Substitutional Zn on the Al site paired with a H interstitial in wurtzite aluminum nitride (charge -1, spin 1/2, about Cs symmetry, nucleus: N with 3 Al at 1.84 to 1.88 Å, 1 Zn at 2.04 Å and 1 H at 2.07 Å, 2.07 Å from the atom with the most spin, mean of 2 alike) was studied in PBEsol on HSE06 geometries (remark: this charge is never the stable one), where its isotropic hyperfine parameter A_iso of ¹⁴N equals 15.4 MHz, its ¹⁴N dipolar HFCC A_dip (A∥ = A_iso + 2A_dip) equals 4.23 MHz and its spin-up minus spin-down electron count in the atom's Voronoi cell equals 0.081 electrons.